{"compound": "K2CaTaAs3", "space_group": "Pnma", "method": "r2SCAN", "calculated band-gap energy [eV]": 0.89}
{"compound": "BeGe20Si10N40", "space_group": "Pm", "method": "DD-r2SCANH with spin-orbit coupling", "calculated band-gap energy [eV]": 4.73}
{"compound": "Cd2Zn3Se3S2", "space_group": "P21", "method": "HSE06", "calculated band-gap energy [eV]": 2.28}
{"compound": "Na3BiO3", "space_group": "I-43m", "method": "G0W0 with spin-orbit coupling", "calculated band-gap energy [eV]": 4.86}
{"compound": "Cs10Ag5MnTa4Te20", "space_group": "C2/c", "method": "HSE06", "calculated band-gap energy [eV]": 0.71}
{"compound": "Mg4Ge2Te3", "space_group": "P6_3/mmc", "method": "HSE06", "calculated band-gap energy [eV]": 0.00}
{"compound": "LiCl·H2O", "space_group": "Pmma", "method": "HSE06", "calculated band-gap energy [eV]": 6.93}
{"compound": "Sr3(BO3)2", "space_group": "R-3c", "method": "HSE06", "calculated band-gap energy [eV]": 6.29}
{"compound": "BiAsSe3", "space_group": "R-3", "method": "HSE06", "calculated band-gap energy [eV]": 0.97}
{"compound": "PbSnP4N8", "space_group": "Pc", "method": "HSE06", "calculated band-gap energy [eV]": 3.75}
{"compound": "Ba2BiSbO6", "space_group": "R-3", "method": "HSE06", "calculated band-gap energy [eV]": 2.87}
{"compound": "Tl2WO6", "space_group": "P2_12_12_1", "method": "HSE06", "calculated band-gap energy [eV]": 2.60}